Calculations on B₂O₅Th (C2/c) with r2SCAN yield a conduction-band effective mass at 4° from the a axis of 9.0 m₀, an effective mass of electrons at an angle of 4° to the normal of the ab plane of 15 m₀ and an electron effective mass along the b axis of 16 m₀.
With r²SCAN+rVV10, we obtain for C₇H₁₂N₆ (P-1) an electron effective mass at 7° from the b axis of 3.7 m₀ and a CB effective mass me* at 8° from the a* direction of 10 m₀.
With r²SCAN+rVV10, we obtain for BaIn₂Se₄ (Cccm) a me*[100] of 0.20 m₀, an electron effective mass along [001] of 0.49 m₀ and an electron effective mass along the b axis of 0.74 m₀.
With r²SCAN+rVV10, we obtain for Ba4ZrAs4 (P42/nmc) an effective mass of electrons in the (001) plane of 0.69 m₀ and an electron effective mass along [001] of 0.96 m₀.
With r2SCAN, we obtain for MnS₆Y₃ (Cmc2₁) an electron effective mass along [001] of 4.2 m₀, a me*[100] of 4.7 m₀ and an electron effective mass along the b axis of 42 m₀.
With r2SCAN, we obtain for Ag₅F₈K (P1) an electron effective mass along an axis tilted 18 degrees from [1−11] of 4.3 m₀ and an electron effective mass along an axis tilted 23 degrees from [1−10] of 29 m₀.
Calculations on C₁₈H₁₀Cl₂N₄O₄ (P-1) with r²SCAN+rVV10 yield a conduction-band effective mass at 4° from the a axis of 1.2 m₀, an electron effective mass along an axis tilted 18 degrees from [011] of 2.6 m₀ and an electron effective mass along an axis tilted 14 degrees from [01−1] of 9.2 m₀.
With r²SCAN+U, we obtain for Ag₆F₈Ni (R-3) an effective mass of electrons in the (001) plane of 0.49 m₀ and an electron effective mass along [001] of 0.55 m₀.